First-principles data

Task: estimate the PET-OMat-S (machine-learned potential) result for CaPb4S5 (I4/m).
Answer: cell volume per atom 26.4 Å³ per atom

Q: What does DFT-r2SCAN give for orthorhombic PRhZr (Pnma)?
A: The cell length a is 6.518 Å, the b-axis length is 3.799 Å, the c is 7.405 Å, the ρ is 8.153 g cm⁻³ and the average nearest-neighbor distance ⟨dNN⟩ is 2.515 Å.

Q: What does MS-PBEl give for tetragonal CrRh6Ru (P4/mmm) (remark: doubtful)?
A: The E_f is -0.05 eV per atom.

Task: estimate the MS0 result for Hf4NbMoSe6Te6 (P1).
Answer: theoretical E_gap 0.00 eV